Task: estimate the PBE result for Si4Ge3C (P-43m) (remark: doubtful: it includes the strain energy of another functional's geometry).
Answer: E_mix (ref. SiGe and SiC, both F-43m) 269.4 meV per atom